First-principles data

We ran rev-vdW-DF2 on cubic Laves phase ScFe2 and found that its DOS within ~0.4 eV of EF is 0.868 states/eV per atom, its near-EF spin polarization is -0.03 % and its largest local spin magnetic moment μ_spin is 1.514 μ_B.